First-principles data

crystal & space group & system & theory & remark & result \\
\hline
gaseous AlCl(SH)⁻ & - & singlet, anion of: chloro(sulfanyl)aluminium & ωB97X-D3(BJ) & - & distance between the aluminum and chlorine atoms 2.271 angstrom; distance between the aluminum and sulfur atoms 2.323 angstrom; Cl-Al-S bond angle 94 ° \\
c-In₂O₃ & - & chromium atom occupying an indium lattice site (CrIn), on the In site with 6 O neighbours at a mean 2.19 Å, net spin 2 μB at charge +1 and 3 μB at charge 0, in a metastable form at charge 0 & HISS + one-dimensional multiphonon theory with HSE06 coupling & the host also self-traps holes; such values missed their lab check badly, and real capture can be far faster & direct MPE hole capture cross section at 300 K (initial charge 0) 8.9e-16 cm² \\
interstitial H atom in the vicinity of the a-HfO₂/a-Al₂O₃ interface & - & 0.3 Å into the amorphous Al2O3 from interface 2, bonded to 1 O at charge +1, bonded to 2 Hf at charge -1 & r²SCAN & one site in one model; not converged with the cell's size; its depth differs with its charge; the same calculation in HSE06 missed its lab check & ε(+1/-1) − E_VBM, a-HfO₂ 2.46 eV \\
TaN & P-6m2 & WC-type structure, in shear on (10-10) along [-12-10], other stresses relaxed & r²SCAN & - & elastic strain energy per atom at a shear strain of 1.4% 1.5 meV/atom; elastic strain energy per atom at a shear strain of 3.5% 9.6 meV/atom; elastic strain energy per atom at a shear strain of 7% 39.5 meV/atom; elastic strain energy per atom at a shear strain of 10.5% 88.6 meV/atom; elastic strain energy per atom at a shear strain of 14% 155.4 meV/atom; elastic strain energy per atom at a shear strain of 17.5% 236.7 meV/atom \\